{"compound": "AlSm2Zn", "space_group": "Cmmm, #65", "method": "PET-OMat-S (machine-learned potential)", "average volume per atom [Å³ per atom]": 24.5}